First-principles data

CaIn5O8 (calcium indium oxide) (space group F-43m), Pb_In (4-fold site), substituted fraction x = 1/20
functional: LDA
remark: doubtful: it includes the strain energy of another functional's geometry
substitution energy: 0.32 eV

MnFe2Pt intermetallic (space group I4/mmm), Ni_Fe, substituted fraction x = 1/18
functional: r2SCAN
remark: not the ground state
density of states within about 0.4 eV of the Fermi level: 0.699 states/eV per atom
spin polarisation near the Fermi level: -48.93 %
net spin moment of the cell: 87.22 μB
largest spin moment on one atom: 3.748 μB

CaCu2O3 (space group Pmmn), F substituting for O (4-fold site), 1 in 24
functional: HSE06
remark: doubtful: the cells may differ in a second way, such as a distortion that only some of them made, so their differences needn't come from the stated change
substitution energy: -1.85 eV

ZrMn6AlSn5 intermetallic (space group P-6m2)
functional: r2SCAN
calculated band gap: 0.00 eV

Li2ZnSiS4(100) (space group I-4), 11.1 Å thin film
functional: r2SCAN
electron affinity: 3.21 eV

CsK3NiO4 (cesium potassium nickel oxide) (space group Cm)
functional: LDA
density of states within about 0.4 eV of the Fermi level: 0.650 states/eV per atom
spin polarisation near the Fermi level: -82.41 %
largest spin moment on one atom: 0.855 μB

Ru3Rh intermetallic (space group Imm2), (100) slab, 6.7 Å thin film
functional: HSE06
calculated band gap: 0.00 eV

IrRh2CoAl4 (space group R-3m), (11-20) surface, 4.2 Å film
functional: PBEsol
calculated band gap: 0.00 eV

ZrCo4Au intermetallic (space group F-43m), Vac_Au^{0}, periodic cell with 24 atoms
functional: r2SCAN+rVV10
density of states within about 0.4 eV of the Fermi level: 0.937 states/eV per atom
spin polarisation near the Fermi level: -56.24 %
largest spin moment on one atom: 1.795 μB

Ag2In2Se3Te (space group C2), Zn_In, substituted fraction x = 1/8
functional: HSE06
substitution energy: 0.89 eV

CoP2O7 (space group C2), neutral P vacancy, 30-atom cell
functional: HSE06
calculated widest gap near the Fermi level: 1.007 eV
calculated gap between filled and empty levels: 0.992 eV
net spin moment of the cell: 6 μB
largest spin moment on one atom: 1.213 μB

RbAgF2 (rubidium silver fluoride) (space group R-3m), (10-10) slab, 4.7 Å thin film
functional: LDA
calculated band gap: 1.68 eV

CaHfN2 (calcium hafnium nitride) (space group R-3m), (10-10) slab, 9.4 Å thin film
functional: HSE12s
calculated band gap: 0.00 eV

L21 Rh2NiSn, Pt_Ni, substituted fraction x = 1/8
functional: TASK
density of states within about 0.4 eV of the Fermi level: 0.883 states/eV per atom
spin polarisation near the Fermi level: -65.34 %
net spin moment of the cell: 9.145 μB
largest spin moment on one atom: 0.981 μB

NbVMo6 intermetallic (space group P4/mmm), Ti_Mo (site 2 of 3), substituted fraction x = 1/24
functional: r2SCAN+SOC
density of states within about 0.4 eV of the Fermi level: 0.565 states/eV per atom

β′-molybdenum trioxide
functional: DD-r2SCANH
calculated widest gap near the Fermi level: 3.272 eV
calculated gap between filled and empty levels: 3.272 eV
observed: MoO3 (Pnma): band gap 2.9 eV (direct)